{"compound": "underdense amorphous InGaZnO4 of density 4.75 g/cm³", "system": "Zn atom (bonded to 4 O at 1.88 to 2.27 Å), quenched sample no. 5, free of defects", "method": "LAK on r2SCAN geometries", "remark": "such values missed their lab check; a learned potential made the glass", "⁶⁷Zn quadrupole coupling C_Q (eQV_zz/h) [MHz]": -31.2}